Simulation summary

Crystal  Case  Functional  Remark  Lower limit of log10(uptake rate on oxidized Cu / uptake rate on SiO2) at 250 °C  Upper limit of log10 of the uptake rate on oxidized Cu over that on SiO2 at 250 °C
Cu2O(100) with 5.6 bridging OH per nm² (a model of copper's native oxide) versus amorphous SiO2 with 4.1 OH per nm²  initial uptake of MoCl5 after the inhibitor butanethiol (100 Pa; a layer with a one-molecule gap in each cell wherever it stays), precursor at 10 Pa  transition-state theory on HSE06-D3(BJ)//r2SCAN+rVV10 (no better than guessing on published processes)  r2SCAN+rVV10 missed its lab check on sticking probabilities; first steps on ideal surfaces, not a film's selectivity; one patch of a glass that a learned potential made; the limits are for a further step that takes 1 s or no time; the slab has a lower form; this approach missed its lab check on selectivity; uptake on SiO2 may be too low; uptake on oxidised Cu may be too low  -1.3  0.3